Simulation summary

Q: What does r2SCAN+rVV10 give for BiLa3Se6 (Cmc21)?
A: The mean atoms-in-molecules (AIM) charge on La is 1.86 e, the mean atoms-in-molecules (AIM) charge on Bi is 1.09 e and the mean atoms-in-molecules (AIM) charge on Se is -1.11 e.

Q: What does r2SCAN give for Sc3VRu4 (P4/mmm)?
A: The C11 is 334 GPa, the C12 is 103 GPa, the C13 is 103 GPa, the C33 is 301 GPa, the C44 is 62.7 GPa and the C66 is 60.3 GPa.

Q: What does r2SCAN give for InFeLa3S7 (P63)?
A: The net magnetization is 0.00 μB per atom.

Task: estimate the r2SCAN result for Sc4Ir7Si6 (Im-3m).
Answer: bulk modulus B_0 204 GPa

Q: What does r2SCAN give for Sn5SrBa4O15 (P4/mmm)?
A: The m*_DOS (electrons) is 0.21 mₑ, the effective density of states in the conduction band at 300 K is 2.3e+18 cm⁻³, the energy difference between the first and second conduction bands is 0.89 eV, the valence-band hole effective mass is 2.6 mₑ, the valence band DOS mass is 3.4 mₑ and the valence-band effective DOS at 300 K is 1.6e+20 cm⁻³.

Q: What does r2SCAN give for Au2PtPd (P4/mmm)?
A: The calculated bandgap energy is 0.00 eV.

Task: estimate the r2SCAN+U result for MnLiNa2F6 (P21/c).
Answer: m*_DOS (electrons) 15 mₑ, effective density of states in the conduction band at 300 K 1.5e+21 cm⁻³, splitting between the lowest CB and the next like-spin CB 0.00 eV, ΔE from CBM to opposite-spin CBM 2.05 eV, valence-band hole effective mass 7.8 mₑ and valence band DOS mass 4.7 mₑ

Q: What does GW (G0W0@r2SCAN) give for CaAs2O6 (P-31m)?
A: The calculated E_g^dir is 6.98 eV, the QP renormalization factor Z_VBM is 0.79, the Z(CBM) is 0.84, the calculated energy gap including spin-orbit interaction is 6.66 eV and the calculated direct gap E_g,dir with spin-orbit coupling included is 6.98 eV.

Q: What does r2SCAN+U give for UCrBiO6 (P-31c)?
A: The EFG V_zz (Bi) is -4.99 ×10²¹ V/m², the Bi-site field-gradient asymmetry parameter is 0.00, the magnitude of the Bi quadrupole coupling constant is 50.9 MHz, the highest nuclear quadrupole resonance frequency of bismuth is 8.48 MHz, the EFG V_zz (Cr) is -0.58 ×10²¹ V/m² and the Cr-site field-gradient asymmetry parameter is 0.00.

Task: estimate the r2SCAN+rVV10 result for C15H11F2NO (P-1).
Answer: distance to the convex hull 256 meV per atom, E_coh per atom 5.23 eV/atom and ρ_calc 1.52 g/cm³

Task: estimate the r2SCAN result for IrSc3O (Cmcm).
Answer: DOS at E_F with SOC 0.65 per eV per atom and binding energy per atom relative to free atoms (SOC included) 6.03 eV/atom

Task: estimate the r2SCAN result for PdBaO2 (Cmcm).
Answer: rate of change of the band gap with pressure -57.0 meV/GPa, calculated derivative of the band gap with respect to ln V 3.94 eV and bulk modulus of elasticity 69.1 GPa

Q: What does r2SCAN give for SnFeMn2 (Imm2)?
A: The absolute value of the spin moment μ_S at the Fe site (SOC included) is 2.71 μB.

Task: estimate the r2SCAN result for NpPbNa2O6 (P21/c).
Answer: mean atoms-in-molecules (AIM) charge on Na 0.89 e, mean atoms-in-molecules (AIM) charge on Pb 2.18 e, mean atoms-in-molecules (AIM) charge on Np 2.82 e and mean atoms-in-molecules (AIM) charge on O -1.13 e

Task: estimate the r2SCAN result for PtPd2Ba4 (I-42d).
Answer: CIELAB lightness L* 65, a* 9, CIELAB b* -9 and colour coordinate C* (CIELAB) 12

Q: What does r2SCAN give for Pt3Co (P4/mmm)?
A: The heat of formation is -0.11 eV/atom.

Task: estimate the r2SCAN result for NpAuRb2O6 (I4/mmm).
Answer: neptunium 5f occupation number per atom 3.6, VBM-referenced center of mass of the occupied Np 5f partial DOS -2.63 eV, oxygen 2p occupation number per atom 4.7 and VBM-referenced center of mass of the occupied O 2p partial DOS -2.67 eV

Task: estimate the r2SCAN+rVV10 result for HgAg2GeTeS3 (Cm).
Answer: average volume of silver atoms by Bader partitioning 21.5 Å^3, average volume of mercury atoms by Bader partitioning 25.8 Å^3, average volume of germanium atoms by Bader partitioning 14.8 Å^3, average volume of tellurium atoms by Bader partitioning 35.3 Å^3 and average volume of sulfur atoms by Bader partitioning 25.4 Å^3

Task: estimate the r2SCAN result for ScY5 (Cm).
Answer: modulus of elasticity in shear 28.6 GPa, E 70.0 GPa, Poisson coefficient 0.23, ρ_calc 4.20 g/cm³, bulk modulus of elasticity 42.5 GPa and universal elastic anisotropy index 0.06

Q: What does r2SCAN give for InRh2Ca2 (P4/mbm)?
A: The first-neighbor distance r(Rh–Rh) is 2.57 Å, the shortest Rh–In distance is 2.71 Å and the shortest Ca–Rh distance is 2.95 Å.

Q: What does r2SCAN give for Zr2NbPt (P4/mmm)?
A: The CIELAB lightness L* is 84, the a* is -1, the CIELAB b* is 6 and the colour coordinate C* (CIELAB) is 6.

Task: estimate the r2SCAN result for Nb2Ru3In2 (R-3m).
Answer: shortest Nb–Ru distance 2.55 Å and shortest Ru–In distance 2.81 Å

Task: estimate the r2SCAN result for ZnHf3 (Pm-3m).
Answer: C_abs/V of a small sphere in water (400–700 nm) 16 μm²/μm³ and C_abs/V of a small sphere in water (700–1350 nm) 3.7 μm²/μm³

Task: estimate the r2SCAN result for Ag3BS4 (Pmn21).
Answer: unscreened Drude plasma frequency ħω_p 2.74 eV, smallest principal value of unscreened ħω_p 1.78 eV, position of the lowest plasmon resonance 17.71 eV, localized surface plasmon resonance quality factor −ε_1/ε_2 at 633 nm 0.19, percentage of solar radiation absorbed by an opaque slab 62 % and T_lum (film thickness 10 nm) 82 %